Computed values

RaSrTi2O6 (I4mm)
functional: HSE06
remark: without LO-TO splitting
top zone-centre optical mode: 815 1/cm

YZr5O12 (P1)
functional: r²SCAN
remark: without LO-TO splitting
top zone-centre optical mode: 715 1/cm